a shorted capacitor of polar (Pca21) Hf0.5Zr0.5O2 (001) between Ti-ended TiN(111) electrodes (8 cation planes thick, ordered alloy, rock-salt TiN strained to fit the film, abrupt single-domain model, polarization counted from cubic fluorite, with 1/2 H added for each outermost cation at its top interface, polarized toward the top interface, at the interface that the polarization points toward) was studied in r2SCAN+rVV10 (remark: not checked against measurements), where its areal density of contacts from the film's Zr to the electrode's Ti equals 12.6 per nm², its shortest length of contacts from the film's Zr to the electrode's Ti equals 2.84 Å, its mean length of contacts from the film's Zr to the electrode's Ti equals 3.20 Å, its areal density of contacts from the film's Hf to the electrode's Ti equals 12.6 per nm², its shortest length of contacts from the film's Hf to the electrode's Ti equals 2.86 Å and its mean length of contacts from the film's Hf to the electrode's Ti equals 3.26 Å.